Simulation summary

Calculations on TiVGe4 (space group F222) with DFT-HSE06 yield a bulk modulus B of 140 GPa.
Calculations on SnGaAu<sub>2</sub>Sr (space group Imm2, #44) with DFT-r2SCAN yield a bulk modulus B of 64 GPa.
With DFT-r2SCAN, we obtain for Cd<sub>2</sub>Ba (space group P6/mmm, #191) (remark: doubtful: it relaxed to a cell whose proportions differ from the given one's by over 8%) a bulk modulus B of 27 GPa.
Calculations on BaAgAs (space group P-6m2, #187) with PET-OMAD-S (machine-learned potential) yield a bulk modulus B of 49 GPa.
Calculations on Ti<sub>2</sub>WZrSi<sub>4</sub> (space group Pm, #6) with DFT-PBEsol yield a bulk modulus B of 174 GPa.
With PET-OMat-S (machine-learned potential), we obtain for CdTi2Mo (space group P4/mmm) a bulk modulus B of 109 GPa.
With DFT-r2SCAN, we obtain for GaNiPd<sub>2</sub> (space group P4/mmm, #123) a bulk modulus B of 181 GPa.
With DFT-PBEsol, we obtain for MgRhPtAl (space group F-43m) a bulk modulus B of 173 GPa.
With DFT-PBEsol, we obtain for aluminium niobate (space group I4<sub>1</sub>md, #109) a bulk modulus B of 220 GPa.
Calculations on SnAl<sub>4</sub>Sb (space group P4/mmm, #123) with MACE-MPA-0 (machine-learned potential) yield a bulk modulus B of 42 GPa.
Calculations on Cu<sub>2</sub>ScLaO<sub>4</sub> (space group P-3m1, #164) with DFT-PBEsol yield a bulk modulus B of 120 GPa.
With PET-OMat-S (machine-learned potential), we obtain for Cu<sub>3</sub>AuY<sub>2</sub> (space group P4mm, #99) a bulk modulus B of 87 GPa.
With MACE-MPA-0 (machine-learned potential), we obtain for VTi<sub>3</sub>C<sub>2</sub> (space group R-3m, #166) a bulk modulus B of 143 GPa.
With SevenNet-l3i5 (machine-learned potential), we obtain for Al<sub>2</sub>AgAu<sub>2</sub>La (space group P-3m1, #164) a bulk modulus B of 78 GPa.
With DFT-PBEsol, we obtain for LiYPtSn (space group F-43m) a bulk modulus B of 105 GPa.
Calculations on Ga<sub>3</sub>BNAs<sub>3</sub> (space group Amm2, #38) with PET-MAD-S 1.6 (machine-learned potential) yield a bulk modulus B of 94 GPa.